Calculated properties

Compound; Symmetry; Case; Theory; Remark; Result
cyclo[CH(CH2CH3)CH2CH2CH2CH2] adsorbed on Co/Si-terminated CoSi2(110); -; -; rev-vdW-DF2; -; "change in zero-point vibrational energy (ZPVE) upon adsorption -0.04 eV; q_Bader(ads) -0.04 e; adsorption-induced work function shift Δφ for a surface area of 1.21 nm² per adsorbate -0.47 eV; highest adsorbate normal-mode frequency (harmonic approximation) 3012 cm^-1"
amorphous Si3N4 surface with 4.3 NH2 nm⁻² and 4.3 NH nm⁻²; -; reaction N-H* + SiH(NMe2)3 → N-Si(NMe2)3* + H2 (SiH(NMe2)3 = tris(dimethylamino)silane), 1.16 nm² supercell; r2SCAN+rVV10; "one patch of a glass that a learned potential made; the slab has a lower form"; "Bader atomic charge of the N atom taking part in the reaction, at the transition state -1.80 e; Bader atomic charge of the Si atom taking part in the reaction, at the transition state 3.14 e"
an isolated pair of neutral Ni and Ta atoms; -; lowest electronic state found, head-on collision, by centre-of-mass energy; scalar-relativistic MP2; "not checked against measurements; lacks spin-orbit coupling, which matters here; less sure, as one determinant describes the pair poorly; far from CCSD(T), as second order isn't enough"; distance of closest approach at 30 eV 1.259 Å
CH2CCHC(CH2)OH adsorbed on Mo(111); -; -; rev-vdW-DF2; this method missed its lab check; "adsorption energy (negative values indicate binding) -3.93 eV; formation energy referenced to gas-phase CH4, H2O and H2 3.83 eV"
amorphous InGaZnO4 (cooled at 3 K/ps); -; "Ga atom (bonded to 4 O; 3.87 Å from the defect) (the lower in shift of 2 such) at interstitial H (charge -1; as H on metal; nearest metals Zn at 1.8 Å, In at 1.9 Å, Zn at 2.5 Å, In at 3.4 Å and Zn at 3.5 Å)"; r2SCAN; "not checked against measurements; a learned potential made the glass; usually not the lowest form at this charge; includes a lasting rearrangement of the glass; without the cell's charged background, about 0.2 eV higher per unit of positive charge; with the core hole its sign may differ"; "Ga 1s XPS binding energy shift (initial-state approximation) referenced to the mean of all Ga sites in the defect-free film -0.04 eV; initial-state Ga 1s core-level shift (CLS) from the same atom's binding energy in the pristine structure 0.15 eV"
the reaction Al(CH3)F* → Al(CH3)* + F* on Al/Ir-terminated IrAl(110); -; -; RPBE//rev-vdW-DF2; -; energy barrier for the surface reaction from the adsorbed initial state 0.81 eV
breaking of the Si-Ge bond in a cluster model of SiGe, Si(SiH3)2(OH)-GeH3, on reaction with F⁻ in the aqueous phase; -; 3 additional explicit waters, etchant concentration 1 mol/L, direct mechanism with no adduct formation, alternative to the lowest-energy path located; LC-ωPBE-D3(BJ)/SMD//B3LYP-D4; "this method missed its lab check; ωB97M-V's barriers for Ge and SiGe are far above those from measured etch rates"; Δ‡G at 25 °C (greatest increase from the reactants or any preceding local minimum) 75.2 kJ/mol
HfCp2Me2 adsorbed on bare α-MoO3(010); -; coverage 0.77 per nm², reacted: its Hf on 1 O, rearranged, and in the adsorbate 1 Hf-C bond opened and 1 Hf-H and 1 C-C bonds formed; RPBE-D3//r2SCAN+rVV10; "not checked against measurements; electrons probably enter the slab's conduction band, so it's sensitive to the cell and method; other products may be lower"; ΔE_ads, reactive, from the gas phase (exothermic < 0) -2.88 eV
amorphous SiO2 with 1.4 free OH per nm²; -; one impact of a neutral 35 eV Ar atom, incident along the normal, aimed at a point 0.1 Å from the highest Si atom, on a line that passes 1.28 Å from O at the top and 1.96 Å from H 0.1 Å above the top, slab at 0 K, at the moment of the greatest force on the projectile; r2SCAN molecular dynamics; "one trajectory, not a mean; a learned potential made the glass"; "F_projectile 49.4 eV/Å; separation between the projectile and its nearest Si neighbour 1.50 Å; signed depth of the projectile from the uppermost host atom (positive downward) -0.40 Å; Ek(projectile) 9.16 eV"
In-Ga-Zn oxide (amorphous, 4:2:3 metal atomic ratio); -; O atom (bonded to 1 Ga and 2 Zn at 1.82 to 1.92 Å), melt-quench model no. 3, without defects; LAK on r2SCAN geometries; "such values missed their lab check; a learned potential made the glass; the sign means little, as η is near 1"; ¹⁷O C_Q -4.42 MHz
Mg + K system (two neutral atoms in free space); -; lowest-energy state found, separate α and β spatial orbitals; scalar-relativistic r2SCAN; -; "2M_S at R = 1.5 Å 1; 2M_S at R = 1.6 Å 1; 2M_S at R = 1.8 Å 1; 2M_S at R = 2 Å 1; 2M_S at R = 2.2 Å 1; 2M_S at R = 2.4 Å 1"
organosilica glass (SiCOH) with equimolar CH3 and Si (model composition Si22C22O33H66); -; one Ar atom; r2SCAN on r2SCAN+rVV10 geometries; "not checked against measurements; the glass is a bond-switching model"; solution energy at the most stable site (relative to the free gas, negative if bound, median of 5 cells) -0.03 eV
wurtzite ZnO; -; La replacing Zn (La_Zn), net charge +1 per defect, number density 1 x 10^20/cm^3, scattering by free charge carriers excluded; PBEsol (partly with r2SCAN force constants) + T-matrix and Boltzmann transport; "the same calculation in r2SCAN missed its lab check on dopants that give free carriers; the defect's scattering is probably a little low; the longest shear waves are probably too slow"; "average defect scattering rate of 0.5 THz phonons from the force-constant difference alone 0.21 ns⁻¹; average defect scattering rate of 1 THz phonons from the force-constant difference alone 3.2 ns⁻¹"
fcc Cu(111) / one sheet of h-BN / fcc Cu(111) junction; -; listed from the bottom up, strained by up to 0.3%, close-packed rows parallel, the two leads twinned, taking the sheet's zigzag rows; r2SCAN+rVV10; an idealized interface; "interlayer spacing (between the lower Cu and the h-BN) 3.01 Å; shortest Cu-B distance (between the lower Cu and the h-BN) 3.34 Å; shortest Cu-N distance (between the lower Cu and the h-BN) 3.01 Å"
gas-phase reaction HfCl4 + Si(OCH3)(OSiH3)3 → Hf(CH3O)Cl3 + SiCl(OSiH3)3; -; "second reactant: a molecular model of a methoxy group; surface modeled: silica"; PW6B95-D3(BJ)//ωB97X-D3(BJ); not checked against measurements; ΔHr(T = 298 K) 12.4 kJ/mol
ZrF4(NH3) → ZrF3(NH3) + F (gas phase); -; -; r2SCAN-D4//ωB97X-D3(BJ); not checked against measurements; bond strength (BDE, 0 K) 6.74 eV
wurtzite GaN with La on 33.3% of the cation sites; -; stress-free, one quasi-random Ga32La16N48 cell; PBEsol; the same calculation in r2SCAN+rVV10 missed its lab check; "ion-clamped dielectric constant perpendicular to c 7.60; electronic dielectric constant along [0001] 7.57"
ZrCo6Ge6; P6/mmm, no. 191; r2SCAN lattice parameters and atomic positions; LAK; -; "G/A (ballistic) across (0001) 0.770 ×10¹⁵ S/m²; G/A (ballistic) across (10-10) 0.319 ×10¹⁵ S/m²; G/A (ballistic) across (11-20) 0.325 ×10¹⁵ S/m²; G/A (ballistic) across (10-11) 0.475 ×10¹⁵ S/m²"
the gas-phase ligand exchange GeCl4 + AlH(CH3)2 → GeHCl3 + Al(CH3)2Cl; -; -; ωB97X-D3(BJ); -; "Ge–Cl bond distance (reacting bond, first reactant) 2.11 Å; MBO of the reacting Ge–Cl bond in reactant 1 1.12; Hirshfeld charge of Ge in the first reactant 0.42 e; d(Al–H) of the reacting bond in the second reactant 1.59 Å; Mayer bond index for the Al-H bond that reacts in the second reactant 0.94; Hirshfeld (stockholder) charge of aluminum in the second reactant 0.55 e"
AlN(0001), with NH2 on three in four of the top Al atoms and NH3 on the rest; -; -; r2SCAN+rVV10; "the slab has an unscreened polarization field; this level lies at the slab's back; a thin slab's edges, which may be those of its other face"; conduction band minimum relative to the vacuum level -2.34 eV
the gas-phase dissociative ionization e⁻ + SbMe2(iPr) → SbMe2⁺ + iPr + 2 e⁻; -; -; r2SCAN-D4//ωB97X-D3(BJ); not checked against measurements; thermodynamic threshold (T = 0 K) 9.58 eV
single Al adatom on a free-standing pristine 1T-TiS2 monolayer; -; -; r2SCAN+rVV10; "not checked against measurements; assumes that the spin changes freely"; "Eb for penetration through the sheet, from the landing site 2.18 eV; through-plane migration barrier across the sheet from the deepest site 2.20 eV"
amorphous InZnO_x (In/Zn = 1/3); -; "O atom (bonded to 2 In and 2 Zn; 3.27 Å from the defect) at interstitial H (charge -1; as H on metal; nearest metals Zn at 1.7 Å, Zn at 1.7 Å, Zn at 2.9 Å, In at 2.9 Å and Zn at 3.1 Å)"; LAK on r2SCAN geometries; "such values missed their lab check; a learned potential made the glass; usually not the lowest form at this charge"; ¹⁷O C_Q 2.70 MHz
atomic O adsorbed on hydroxylated β-Ga2O3(010), with 5.8 terminal OH and 5.8 bridging OH per nm²; -; coverage of 0.73 nm⁻²; rev-vdW-DF2//r2SCAN+rVV10; "not checked against measurements; at best metastable, as a reacted form is lower in r2SCAN+rVV10; a bond of the surface opens"; "E_ads (negative for stable adsorption) -2.08 eV; ΔE_ads relative to ½ O2(g) 1.00 eV"